formula & symmetry & system & theory & electron work function [eV] & measured \\
\hline
KPt3Ga2 & P6/mmm & (30-31) surface & r2SCAN meta-GGA & 3.84 & - \\
YRh5(10-12) & P6/mmm & - & r2SCAN meta-GGA & 4.29 & - \\
C54 TiSi2 & Fddd & (311) surface & DFT (PBEsol) & 4.18 & TiSi2 (Fddd): work function 3.95 eV \\
Au5Cd8(100) & I-43m & - & r2SCAN meta-GGA & 4.29 & - \\
Mg5Au4Ge(001) & P4/mmm & - & r2SCAN meta-GGA & 4.52 & - \\
HfZrN2(210) & P4/mmm & - & r2SCAN meta-GGA & 2.43 & - \\
2H-niobium(IV) telluride(0001) & - & - & r2SCAN+rVV10 & 5.19 & - \\
Y2CuGeBi(10-13) & P63/mmc & - & r2SCAN meta-GGA & 4.14 & - \\